Pd$_{2}$BiTe$_{3}$ (No. 164) was studied in r²SCAN+rVV10, where its bulk modulus equals 62 GPa.
Ca$_{5}$SrO$_{6}$ (No. 12) was studied in LDA, where its bulk modulus equals 123 GPa.
Within r2SCAN, cobalt titanate (No. 155) is found to have a bulk modulus of 198 GPa.
TaTeS (No. 164) was studied in r²SCAN+D4, where its bulk modulus equals 37 GPa.